DFT results

Formula, Symmetry, System, Theory, Remark, Result
silicon carbide, F4̄3m, "Cu substituting for Si at the Si-core Lomer edge dislocation, Burgers vector 1/2⟨110⟩, line along ⟨110⟩, glide plane (001), core structure: 5/7 ring, one defect per 12.3 Å of line", r2SCAN, the crystal between the cell's cores is strongly sheared, "distance from Cu to its nearest atom (in the bulk, charge 0) 2.00 Å; Löwdin charge of Cu (in the bulk, charge 0) 1.11 e; Hirshfeld moment of Cu (in the bulk, charge 0) 0.74 μB; relaxation volume (in the bulk, charge 0) 3.1 Å³"
ZnSe, F-43m, "Cu on Zn's site at the perfect screw dislocation, Burgers vector 1/2⟨110⟩, line along ⟨110⟩, lowest core structure found, one defect per 16.0 Å of line", r2SCAN, -, "distance from Cu to its nearest atom (at the core, charge -1) 2.31 Å; Löwdin charge of Cu (at the core, charge -1) 0.59 e; distance of its best site from the core's centre (charge -1) 1.4 Å; excess Voronoi volume of its best site in the clean core (charge -1) 11.8 %"
indium(III) phosphide, F4̄3m, "In-site Cu at the 30° P-core Shockley partial, Burgers vector 1/6⟨112⟩, line along ⟨110⟩, glide plane (111), core structure: glide set, with its core atoms paired along the line, one defect per 16.7 Å of line", r2SCAN, -, "distance from Cu to its nearest atom (at the core, charge -1) 2.32 Å; Löwdin charge of Cu (at the core, charge -1) 0.81 e; Hirshfeld moment of Cu (at the core, charge -1) 0.28 μB; distance of its best site from the core's centre (charge -1) 2.0 Å; excess Voronoi volume of its best site in the clean core (charge -1) 9.8 %"